Simulation summary

Calculations on the aqueous cleavage of the Si-O bond of Si(OSiH3)2(O⁻)-OSiH3 (a cluster model of SiO2 in an alkali) by water (helped by H3PO4) (3 further explicit waters, etchant at 1 mol/L, associative path) with PBE0-D3(BJ)/SMD//B3LYP-D4 (remark: this method missed its lab check) yield a Gibbs energy of the product complex relative to the separated reactants (25 °C) of -41.7 kJ/mol.

With ωB97M-V/C-PCM//B3LYP-D4, we obtain for the aqueous cleavage of the Ge-Si bond of Ge(SiH3)(OH)2-SiH3 (a cluster model of SiGe) by OH⁻ (2 further explicit waters, etchant at 1 mol/L, associative path) (remark: this method missed its lab check) a Gibbs energy of the product complex relative to the separated reactants (25 °C) of -32.2 kJ/mol.

With LC-ωPBE-D3(BJ)/SMD//B3LYP-D4, we obtain for the aqueous cleavage of the Ge-Ge bond of Ge(GeH3)(OH)2-GeH3 (a cluster model of germanium) by HF2⁻ (4 further explicit waters, etchant at 1 mol/L, associative path) (remark: this method missed its lab check) a Gibbs energy of the product complex relative to the separated reactants (25 °C) of 14.5 kJ/mol.

With PBE0-D3(BJ)/SMD//B3LYP-D4, we obtain for the aqueous cleavage of the Si-Ge bond of SiH2(GeH3)-GeH3 (a cluster model of SiGe) by OH⁻ (2 further explicit waters, etchant at 1 mol/L, associative path) (remark: this method missed its lab check) a Gibbs energy of the product complex relative to the separated reactants (25 °C) of -47.5 kJ/mol.

Calculations on the aqueous Al–As oxidation reaction between H$_2$O$_2$ and the Al(OH)$_2$(H$_2$O)–AsH$_2$ molecular cluster model of AlAs (3 further explicit waters, etchant at 1 mol/L, multistep oxidation) with ωB97M-V/C-PCM//B3LYP-D4 (remark: this method missed its lab check; includes the metal's uptake of water; the metal may hold too few waters) yield a Gibbs energy of the product complex relative to the separated reactants (25 °C) of -389.0 kJ/mol.

Calculations on H$_3$PO$_4$ attack on a TaO(OH)$_2$-OTaO(OH)$_2$ cluster representing Ta$_2$O$_5$ with Ta–O bond rupture in aqueous medium (no further explicit waters, etchant at 1 mol/L, a path on which the metal first binds the new group) with PBE0-D3(BJ)/SMD//B3LYP-D4 (remark: this method missed its lab check; includes the metal's uptake of water; the metal may hold too few waters; forms with a further bridge, which can be much lower, were left out) yield a Gibbs energy of the product complex relative to the separated reactants (25 °C) of -29.0 kJ/mol.

Calculations on Si–Si hydrolysis of SiH$_2$(OH)-SiH$_3$ (silicon cluster model, aqueous, NH$_3$-assisted) (3 further explicit waters, etchant at 1 mol/L, associative path) with r2SCAN-D4/SMD//B3LYP-D4 (remark: this method missed its lab check) yield a Gibbs energy of the product complex relative to the separated reactants (25 °C) of -90.1 kJ/mol.